PbS in Cmcm, #63 by LDA => hole effective mass (harmonic mean over directions) 0.190 m_0 [experiment: PbS (Fm-3m): hole mass = 0.1 m_e]
Bi₂FeAlO₆ in R3, #146, ε_[0001] = +3%, uniaxial by PBE (remark: doubtful) => hole effective mass (harmonic mean over directions) 5.479 m_0